First-principles data

When a (001)-oriented surface of scheelite-type INaO4 [No. 88] (film thickness 5.7 Å) is calculated with DFT-LDA, the calculated smallest direct gap is 2.271 eV.
We ran hybrid DFT (HSE06) on Na2S [Pnma] and found that its calculated smallest direct gap is 3.146 eV.
We ran vdW-DF-cx on a (001)-oriented surface of fcc cobalt (film thickness 14.0 Å) and found that its average DOS within approximately ±0.2 eV of the Fermi level is 1.174 states/eV per atom, its spin polarisation in the vicinity of the Fermi level is -72.31 % and its largest local magnetic moment (spin contribution) is 1.798 Bohr magnetons.
We ran PW91 on a (010)-oriented surface of orthorhombic Cd3SSeTe [No. 44] (film thickness 4.4 Å) and found that its ionisation energy is 5.47 eV.
When a 2D slab of monoclinic Hf2S4Se2V [No. 8] (2-layer) is calculated with PBE+D3(BJ) (remark: doubtful), the work function φ is 5.77 eV.
When orthorhombic Al2LiNaO4 [No. 20] is calculated with SevenNet-0 (machine-learned potential), the bulk modulus B is 80 GPa.
We ran DFT (PBEsol) on bismuth incorporated on the platinum sublattice (Bi_Pt) in rhombohedral PtTe [No. 166] (1/14 substitution) (remark: doubtful) and found that its substitutional energy is 1.24 eV.
When a (11-20)-oriented surface of trigonal C3GeSi3Sn [No. 156] (film thickness 6.7 Å) is calculated with DFT (r2SCAN), the surface energy σ is 0.99 J m⁻².
We ran DFT (PBE) on the (0001) surface of MnFe2 [P-3m1] (4.9 Å film) and found that its average DOS within approximately ±0.2 eV of the Fermi level is 0.900 states/eV per atom, its spin polarisation in the vicinity of the Fermi level is -28.75 % and its largest local magnetic moment (spin contribution) is 2.748 Bohr magnetons.
When trigonal Cd8S5Se3 [No. 156] is calculated with DFT (PBE), the calculated largest gap near EF is 0.657 eV and the calculated E_LUMO − E_HOMO is 0.657 eV.
We ran DFT (r2SCAN) on Ga substituting for Au in InAuSb2 [P3m1] (1 in 9) and found that its average DOS within approximately ±0.4 eV of the Fermi level is 0.548 states/eV per atom.
We ran optB86b-vdW on a (11-20)-oriented surface of rhombohedral AlInMgO4 [No. 160] (film thickness 8.3 Å) (remark: doubtful: it includes the strain energy of another functional's geometry) and found that its surface energy σ is 1.45 J m⁻².
When orthorhombic Ir3Pt [No. 59] is calculated with DFT (PBE), the average volume per atom is 14.7 A^3/atom.
We ran DFT (r2SCAN) on In2Ga3N5 [C2] and found that its ΔHf is -0.39 eV/atom.
We ran DFT (PBEsol) on rock-salt ZrN [Fm-3m] and found that its average DOS within approximately ±0.4 eV of the Fermi level is 0.314 states/eV per atom.
When a (11-20)-oriented surface of rhombohedral MgS3SeZn3 [No. 160] (film thickness 7.9 Å) is calculated with DFT (PBE), the mean nearest-neighbour distance is 2.332 Å, the vertical distance between the film's topmost and bottommost nuclei is 6.442 Å and the smallest interatomic separation is 2.263 Å.